1. AlAu8 in I4/mmm, (101) surface, 10.8 Å film: DFT (LDA) work function 5.36 eV
2. Al4TaTi in Cmcm, (010) surface, 18.2 Å film: SCAN+rVV10 work function 4.23 eV